OsAl, (110) film, about 11 Å thick, with Fe for the outermost Os | PBEsol | work function: 4.74 eV
tetragonal ScPtCu (I4mm, No. 107) | HSE06 | calculated band gap: 0.00 eV
NaLi2AsO4 (Pmn21), N substituting for O (site 2 of 3), 1 in 16 | PBEsol | net spin moment of the cell: 1 μB | largest spin moment on one atom: 0.596 μB
Ti2TaNbC3 (R3m) | PBEsol | formation energy: -0.75 eV per atom
monoclinic Mn₃Ga (P2₁/m, No. 11), In-for-Ga substitution, 1 in 8 | PBEsol (remark: doubtful) | substitution energy: 1.48 eV
triclinic Ag₁₇Cu₃ (P1, No. 1), Li-for-Ag substitution (site 13 of 17), 1 in 34 | r2SCAN (remark: doubtful) | density of states within about 0.4 eV of the Fermi level: 0.239 states/eV per atom
Mg5Zr4, (101) film, about 8 Å thick ({103} on the underlying tetragonal axes), with Zn for the outermost Mg | HSE12s | work function: 3.67 eV
(100)-oriented tetragonal NbMo₄ surface (I4/m, No. 87), 10.6 Å film | r²SCAN+rVV10 | work function: 4.27 eV